Calculated properties

orthorhombic calcium titanium trioxide (space group #62), Ta on the Ti site, 12.5% Ta; AM05 (remark: doubtful); net spin moment of the cell 0.128 μB; largest spin moment on one atom 0.019 μB
AgRbS3 (space group #15); TASK (remark: doubtful); mean electron mass 0.79 m_e